Relaxed structures from a DFT study of the reaction SiH3N(CH3)2* → SiH2N(CH3)2* + H* on Si-terminated Mo3Si(110) precovered with 8.9 Cl per nm²

They can include metastable forms and reference structures, such as a clean host or a free molecule. Learned potentials proposed many of the starting structures, and made any amorphous part.

A slab (Cl12Mo48Si24), relaxed in rev-vdW-DF2 with the first 32 atoms held:
84
Lattice="11.9807 0 0 -3.9936 11.2955 0 0 0 25" pbc="T T F"
Si 5.99 0 6
Si 9.984 1.412 6
Si 1.997 2.824 6
Si 5.99 4.236 6
Si -1.997 5.648 6
Si 1.997 7.06 6
Si 5.99 8.472 6
Si -1.997 9.884 6
Mo 0.499 0.706 6.865
Mo 3.494 0.706 6.865
Mo -0.499 3.53 6.865
Mo 8.486 3.53 6.865
Mo 4.493 6.354 6.865
Mo 7.488 6.354 6.865
Mo 0.499 9.178 6.865
Mo 3.494 9.178 6.865
Mo 7.987 0.706 7.729
Mo 5.99 2.118 7.729
Mo 3.994 3.53 7.729
Mo 1.997 4.942 7.729
Mo 0 6.354 7.729
Mo -1.997 7.766 7.729
Mo 7.987 9.178 7.729
Mo 5.99 10.589 7.729
Mo 1.498 2.118 8.594
Mo 10.483 2.118 8.594
Mo 6.489 4.942 8.594
Mo 9.485 4.942 8.594
Mo 2.496 7.766 8.594
Mo 5.491 7.766 8.594
Mo -1.498 10.589 8.594
Mo 1.498 10.589 8.594
Si 4.019 1.437 9.419
Si 7.957 2.851 9.415
Si -0.011 4.244 9.421
Si 8.005 7.058 9.413
Si -0.019 8.461 9.416
Si 4.004 9.902 9.427
Si -3.984 11.272 9.438
Si 3.998 5.637 9.473
Mo 9.461 0.653 10.31
Mo 6.54 0.802 10.326
Mo 1.444 6.266 10.333
Mo 6.525 9.232 10.324
Mo 2.55 3.597 10.354
Mo -1.442 6.453 10.399
Mo -2.546 9.072 10.37
Mo 5.405 3.483 10.462
Mo 2 0.742 11.075
Mo -0.006 2.123 11.105
Mo 10.001 3.51 11.099
Mo 8.015 4.976 11.102
Mo 6 6.395 11.124
Mo 4.021 7.779 11.115
Mo 1.993 9.202 11.064
Mo -0.005 10.603 11.114
Mo 7.722 2.272 12.009
Mo 4.461 10.512 12.02
Mo 7.507 10.695 12.035
Mo 0.463 4.785 12.074
Mo 4.303 1.857 12.175
Mo 3.466 5.038 12.174
Mo 8.292 7.519 12.17
Mo -0.351 8.049 12.178
Si 2.022 7.207 12.586
Si -2.003 9.968 12.648
Si 2.004 11.266 12.643
Si 6.198 4.239 12.744
Si 9.97 5.547 12.724
Si 1.913 2.707 12.813
Si 5.921 8.525 12.842
Si 10.002 1.344 12.86
Cl 1.861 5.701 14.182
Cl 7.405 3.079 14.341
Cl 4.939 5.031 14.309
Cl -3.105 10.564 14.374
Cl 3.021 10.704 14.422
Cl 4.451 1.677 14.517
Cl 8.366 7.363 14.492
Cl -0.305 8.153 14.538
Cl -1.503 4.947 14.661
Cl 10.187 1.454 14.949
Cl 1.414 2.642 14.854
Cl 5.38 8.368 14.877
